(10-13)-oriented hexagonal ordered Ta0.5Nb0.5C surface (P63/mmc) by DFT-r2SCAN → E_surf 2.5 J/m2
trigonal ScAl3SiC4 (P3m1) by DFT-HSE06 → computed band gap Eg 1.4 eV